## AlW(PO4)3 in R-3, interstitial Ag
DFT-r2SCAN results
remark: may include the filling of a band
binding energy for single-Ag insertion: -0.52 eV

## Mg10Cd4SnTe16 in #28, interstitial silver (Ag_{i})
r²SCAN+rVV10 results
remark: may include the filling of a band
binding energy for single-Ag insertion: -0.25 eV

## K2HgSnS4 in I-42m, interstitial Ag
r²SCAN+rVV10 results
remark: may include the filling of a band
binding energy for single-Ag insertion: -1.56 eV

## Cd30SnSe21S11 in Cm, interstitial Ag
r²SCAN+rVV10 results
remark: may include the filling of a band
binding energy for single-Ag insertion: 0.09 eV